Simulation summary

We ran RPBE on Pd at the coincidence interface of Cu(111) with Ta-terminated rock-salt TaN(111) (one solute atom per 0.72 nm², matched at 13:9 surface cells, rotated by 13.9°, TaN strained by -2.3% and -2.3%) (remark: the same calculation in r2SCAN missed its lab check; an idealized interface, with no sites tried inside the TaN; the partner has distorted; the conductor would break within itself first) and found that its solute-induced change in the work of separation per solute atom in the Rice-Wang model, solute on the TaN side after fracture (negative = embrittling) is -0.84 eV.
When a Cl atom (bonded to Si) of gaseous chlorotrimethylsilane (SiMe3Cl) (one molecule in free space) is calculated with all-electron r2SCAN ΔSCF on r2SCAN+rVV10 geometries, the Cl 2p3/2 core-electron binding energy shift (ΔCEBE) relative to Cl bound to H in an isolated HCl molecule is -2.06 eV.
When In-P bond oxidation in an aqueous medium with H2O2 as the oxidizing agent (InP represented by an In(OH)2(H2O)-PH2 cluster) (multistep oxidation in 1 M etchant with 6 extra explicit solvent waters) is calculated with LC-ωPBE-D3(BJ)/SMD//B3LYP-D4 (remark: this method missed its lab check; includes the metal's uptake of water; the metal may hold too few waters), the reactant-complex free energy at 25 °C, referenced to the free reactants is -21.0 kJ/mol, the Gibbs energy change at 25 °C on going from the separated reactants to transition state 1 (In-O formation accompanied by 2 H transfers) is 13.2 kJ/mol, the Gibbs free energy of the intermediate (bond intact, new non-water ligand on the metal) relative to the separated reactants at 25 °C is -6.8 kJ/mol, the free energy of the second transition state (formation of the P-O bond with cleavage of the In-P and O-O bonds) with respect to the isolated reactants at 25 °C is 128.2 kJ/mol and the relative Gibbs energy of the post-reaction complex (25 °C, separated reactants as zero) is -340.6 kJ/mol.
We ran HSE06 on Mg on B's site next to O on N's site in h-BN in P63/mmc (at the measured lattice, charge +1, spin 1/2, about Cs symmetry, nucleus: N with 3 B at 1.44 to 1.45 Å, 2.43 Å from the atom with the most spin, mean of 2 alike, the lower in isotropic coupling's size of 2 such) (remark: the sign means little, as η is near 1) and found that its CQ(¹⁴N) is 0.17 MHz and its EFG asymmetry (Vxx − Vyy)/Vzz is 0.92.
When P on the Zn site in zinc telluride (+1 charge state, excluding phonon scattering by free carriers) is calculated with r2SCAN + T-matrix and Boltzmann transport (remark: this method missed its lab check on dopants that give free carriers; the defect's scattering is probably a little low), the defect concentration at which κ_latt(300 K) is 10% below its defect-free value is 2.1e+18 cm^-3 and the defect concentration at which κ_latt(300 K) is 50% below its defect-free value is 5.3e+19 cm^-3.
We ran ωB97X-D3(BJ) on the transition state of the gas-phase ligand exchange Ti(CH3)2Cp2 + AlH3 → TiH(CH3)2Cp + AlH2Cp (spin multiplicity 1, reaction step 2/2) and found that its Al-C bond distance (bond that forms during the reaction) is 2.11 Å and its Mayer bond order of the Al–C bond formed in the reaction is 0.86.
When diffusion of Zn along the Cu(111)–α-quartz SiO2(0001) coincidence boundary, SiO2 being O-terminated (4:1 surface unit cells, twist angle 0°, in-plane strain in SiO2 of 2.8% and 2.8%) is calculated with PBEsol (remark: the same calculation in r2SCAN missed its lab check; an idealized interface), the energy of substitutional Zn above the most favourable Zn configuration there is 0.07 eV, the energy difference between the substitutional Zn–vacancy pair on Cu sites and the most stable state of Zn there is 0.00 eV and the relative energy of the Zn interstitial or interstitialcy, referenced to the most stable Zn state there is 0.54 eV.
We ran HSE06 on r2SCAN geometries on a Ga atom (bonded to 4 O at 1.80 to 1.92 Å) (the lower in coupling of 2 such) in amorphous 2:3:1 indium-gallium-zinc oxide (defect-free, melt-quenched sample 3) (remark: such values missed their lab check; a learned potential made the glass) and found that its NQCC C_Q for Ga-71 is 19.7 MHz.
We ran r2SCAN+rVV10//rev-vdW-DF2 on the elementary step Si3H8* → SiH3SiH2SiH2* + H* on CoSi(100) (Co/Si termination, Cl precoverage 8.5 nm⁻²) (surface cell area 1.17 nm²) (remark: the same calculation in rev-vdW-DF2 missed its lab check on clean surfaces' barriers; the surface itself rearranges; the layer rearranges into a higher form than its reference, and a lower one may exist; the slab's lower magnetic state isn't used) and found that its reverse activation barrier from the separately adsorbed products is 0.33 eV and its ETS relative to the gas-phase reactant is 0.48 eV.
When interfacial Mo in the Rh(111)/N-TaN(0001) coincidence interface (N-terminated TaN, WC structure type) (preferred site, area per solute 1.00 nm², surface cell ratio 16:13, relative rotation 13.9°, residual TaN strain 1.5% / 1.5%) is calculated with r2SCAN (remark: an idealized interface, with no sites tried inside the TaN), the d_min(Mo-N) at the Mo solute is 2.05 Å, the d_min(Mo-Rh) at the Mo solute is 2.62 Å, the Bader charge of the Mo solute is 1.38 e, the m_Hirshfeld of the Mo solute is 0.00 Bohr magnetons and the Mo solute Voronoi volume is 12.3 Å^3.
We ran RPBE//r2SCAN+rVV10 on the reaction SiHCl3(g) → SiHCl2* + Cl* (dissociative adsorption) at the two atoms of one dimer (bare Si and bare Si) on otherwise H-covered 3C-SiC(001)-2×1 (1.52 nm² cell) (remark: not checked against measurements) and found that its precursor-state adsorption energy before reaction (negative = bound) is 0.29 eV and its energy of reaction, from isolated reactants to product is -1.65 eV.
We ran DD-PBE0 on HSE06 geometries on a defect pair of B on the Si site and F at an interstitial site in zinc blende SiGe (an ordered alloy, charge -1, spin 1/2, about C3v symmetry, nucleus: Ge with 1 F at 2.20 Å and 3 Si at 2.36 Å, with the most spin) (remark: this charge is never the stable one; probably depends on the cell's size; the isotropic part lacks core polarization) and found that its isotropic component of the germanium-73 hyperfine tensor is -49.8 MHz and its ⁷³Ge dipolar hyperfine constant T (A∥ = a_iso + 2T) is -13.3 MHz.
We ran transition-state theory on RPBE with r2SCAN+rVV10's prefactor on a single Co atom adsorbed on clean NiAl(110) (remark: the same calculation in r2SCAN+rVV10 missed its lab check on barriers) and found that its hopping rate per path in the easiest direction at 25 °C is 150000 s⁻¹, its hopping rate per path in the easiest direction at 100 °C is 4.6e+06 s⁻¹, its hopping rate per path in the easiest direction at 250 °C is 2.2e+08 s⁻¹ and its hopping rate per path in the easiest direction at 400 °C is 1.9e+09 s⁻¹.
We ran r2SCAN on a Zn atom (bonded to 4 O; 2.54 Å from the defect) at interstitial H (charge +1; as a hydroxyl; nearest metals Zn at 2.3 Å, Zn at 2.4 Å, Zn at 2.5 Å, Zn at 2.5 Å and Zn at 2.8 Å) in amorphous InZnO_x (In/Zn = 1/5) (remark: such values missed their lab check; a learned potential made the glass) and found that its ⁶⁷Zn quadrupole coupling constant (C_Q) is 19.9 MHz and its electric-field-gradient (EFG) asymmetry η is 0.48.
When a defect pair of Hf on the In site and W on the In site in IGZO in P2/m, #10 (cations ordered, sites In with 6 O at a mean 2.19 Å and In with 6 O at a mean 2.19 Å, net moment 1 μB at charge +3 and 2 μB at charge +2, taken in its metastable configuration at charge +3) is calculated with HISS (remark: the pair isn't bound at some charges; such values missed their lab check), the PL band width W(0 K) for hole capture by the +2 state is 0.49 eV.
When Si on Hf's site near the interface of amorphous HfO2 on amorphous In3GaZn2O8 (2.5 Å into the amorphous HfO2 from interface 1, at a site bonded to 8 O) is calculated with HISS (remark: one site in one model; a metastable level in HSE06; involves a charge at which the stack's own anions bond to each other; not converged with the cell's size; the same calculation in HSE06 missed its lab check), the (+4/+3) charge transition level above the a-In3GaZn2O8 VBM is 0.86 eV.
We ran HSE06 on r2SCAN geometries on an O atom (bonded to 2 In and 1 Ga at 1.83 to 2.22 Å) in amorphous 3:2:1 indium-gallium-zinc oxide (defect-free, melt-quenched sample 3) (remark: such values missed their lab check; a learned potential made the glass) and found that its ¹⁷O C_Q is 4.23 MHz.
We ran PBEsol on Y-Mo co-doped m-HfO2 (P21/c), 6.25 cat% Y and 3.12 cat% Mo (no applied stress, one SQS realization with cell contents Hf29Y2MoO64) (remark: not checked against measurements) and found that its calculated band-gap energy (counting any defect levels) is 1.75 eV.
When C on N's site next to Si on Al's site in wurtzite AlN in P63mc (charge +1, spin 1/2, about Cs symmetry, nucleus: Al with 3 N at 1.86 to 1.87 Å and 1 C at 2.11 Å, 2.11 Å from the atom with the most spin) is calculated with HSE06, the ²⁷Al CQ is 14.0 MHz, the EFG asymmetry (Vxx − Vyy)/Vzz is 0.18, the spin-up minus spin-down electron count in the atom's Voronoi cell is 0.076 electrons, the l = 0 projected spin population in the atom's PAW sphere is 0.003 electrons, the l = 1 component of the spin population in the atom's PAW sphere is 0.033 electrons and the d-orbital spin population in the atom's PAW sphere is 0.015 electrons.
We ran rev-vdW-DF2 on CH3NH2(ads) → CH3(ads) + NH2(ads) on Al-terminated ZrAl3-type ZrAl3(110) (remark: not checked against measurements) and found that its reaction energy E_rxn, non-interacting separate adsorbates is -1.15 eV.
We ran LAK on r2SCAN geometries on an O atom (bonded to 2 In and 2 Ga; 2.91 Å from the defect) at an O vacancy holding two H (charge 0; as two H on metals; the missing O was bonded to 1 In and 2 Ga; nearest metals Ga at 1.9 Å, Ga at 2.0 Å, In at 2.5 Å, In at 3.1 Å and In at 3.3 Å) in amorphous InGaO_x (In/Ga = 2/1) (remark: such values missed their lab check; a learned potential made the glass) and found that its ¹⁷O C_Q is 1.19 MHz.
When a defect pair of Be on the Ga site and Ca on the Ga site in gallium(III) nitride (net spin moment: 0 μB for charge 0, 1 μB for charge -1) is calculated with HISS, the mass-weighted lattice relaxation ΔQ between the 0 and -1 charge states is 5.34 amu^½ Å and the max. atomic displacement, 0/-1 is 0.80 Å.
We ran r2SCAN+rVV10 on a gain peak (mostly the rock of CH3 bonded to N) in the infrared difference spectrum (after less before, reacting groups only, field normal to the surface, 20 cm-1 line width) of the step Hf-O-H* + Zr(NMe2)4 → Hf-O-Zr(NMe2)3* + HNMe2 (earlier: HfCl4 binds at O-H and loses Cl as HCl, then H2O replaces the grafted group's Cl with OH, releasing HCl (three times)) on (101)-oriented alpha-cristobalite SiO2 with 4.9 Q3 Si-OH surface sites per nm² (cell area 1.6 nm²) (remark: such values missed their lab check in r2SCAN+rVV10; the product may have lower forms) and found that its harmonic vibrational frequency is 1275 1/cm.
We ran PBEsol on a step kink (step edge ∥ [001]) on the (110) surface of tantalum metal in Im-3m, #229 (Ta atom with coordination number 7 (cutoff 3.41 Å) on the unreconstructed (10 5 -1) vicinal surface, kink spacing 8.2 Å, terrace width 7.0 Å) and found that its z − z_bulk (z along the outward normal of the vicinal surface) is -0.31 Å, its average relative bond-length change Δd/d_bulk is -4.8 % and its mean energy of the filled d states (EF set to zero) is -1.53 eV.
When one adsorbed cobalt atom at a step with a triangular microfacet (B type) on the (0001) surface of titanium is calculated with PBEsol, the E_step − E_terrace (adatom at the lower step edge) is -0.557 eV.
We ran r2SCAN on Fe on the Ti site in anatase (titania) (net spin moment: 4 μB for charge +2, 3 μB for charge +1) (remark: the same atoms are lower as another defect; the spin is unsure; such values missed their lab check) and found that its effective phonon frequency ħΩ for charge state +2 in the +2/+1 configuration coordinate diagram is 32 meV, its energy released on relaxing charge state +1 from the equilibrium geometry of charge state +2 to its own is 0.90 eV, its Huang–Rhys factor S for relaxation in charge state +1 from the geometry of charge state +2 is 17, its effective phonon frequency ħΩ for charge state +1 in the +2/+1 configuration coordinate diagram is 44 meV and its photoluminescence linewidth at 0 K for recombination of a conduction-band electron with the defect in charge state +2 is 0.55 eV.
When Co on the Si site in sinoite (disilicon dinitride oxide) (charge -1, spin 2, about C1 symmetry, nucleus: Si with 1 O at 1.63 Å and 3 N at 1.68 to 1.74 Å, 3.06 Å from the atom with the most spin) is calculated with r2SCAN on HSE06 geometries, the spin-up minus spin-down electron count in the atom's Voronoi cell is 0.014 electrons.
We ran HSE06 on interstitial ruthenium within the layer of free-standing single-layer 2H-WSe2 (remark: the same atoms are lower as another defect; such sites, shapes and spins missed their lab check) and found that its net magnetic moment from spin at q = +1 is 1 Bohr magnetons, its separation between the Ru atom and its closest neighbour, W, for q = +1 is 2.33 Å, its Ru Bader charge, charge state +1 is -0.02 e, its net magnetic moment from spin at q = 0 is 0.0 Bohr magnetons, its separation between the Ru atom and its closest neighbour, W, for q = 0 is 2.17 Å and its Ru Bader charge, charge state 0 is -0.13 e.
When wurtzite AlN with Mg on 37.5% of the cation sites and Mo on 12.5% of the cation sites (stress-free, one quasi-random Al24Mg18Mo6N48 cell, lowest unconstrained path found for polarization reversal in 48 formula units) is calculated with HSE06 on r2SCAN+rVV10 geometries (remark: not checked against measurements; an electronic state is unsure; a structure has almost no gap, so the k-mesh may be too coarse; the saddle is unconfirmed; a structure wasn't relaxed in its final electronic state; sensitive to the k-mesh or electronic state), the energy barrier for polarization reversal is 36.9 meV per formula unit.
When a defect pair of S on the O site and the O vacancy in m-hafnia (first O site 3-coordinate by Hf, mean 2.08 Å, second O site 3-coordinate by Hf, mean 2.08 Å, spin-only moments 1 μB (charge +3) and 0 μB (charge +2), charge +3 in a higher-lying local minimum) is calculated with DD-r2SCAN (remark: it has rearranged away from the named sites; one charge is never the lowest (negative U); the host also self-traps holes; from an extrapolated curve; such barriers missed their lab check, and real ones can be far lower), the hole capture barrier Eb (classical, CCD, initial charge state q = +2) is 0.00 eV.
We ran HISS on V_N defect in the interface region of Al2O3 on Al0.25Ga0.75N(0001) (0.9 Å into the Al0.25Ga0.75N from interface 2, the N face, (000-1), of Al0.25Ga0.75N against Al2O3, total charge +2, reaction: H in the N vacancy → the vacancy + H on a nearby anion) (remark: one path at one site in one model; the products have a lower arrangement; not checked against measurements) and found that its reverse barrier is 0.43 eV and its energy of reaction (final minus initial state) is 1.70 eV.
We ran r2SCAN+rVV10 on the band of the symmetric N-H stretch of weakly hydrogen-bonded NH2 bonded to Si (3 modes per cell) at the reacting site before the step N-H* + RuCp2 → N-Ru(C5H5)* + CpH on (0001) surface of β-Si3N4 bearing 6.0 NH2 and 6.0 NH per square nanometer (cell area 1.5 nm²) (remark: such values missed their lab check in r2SCAN+rVV10; rough for a hydrogen-bonded group) and found that its fundamental frequency in the Morse oscillator model is 3339 1/cm.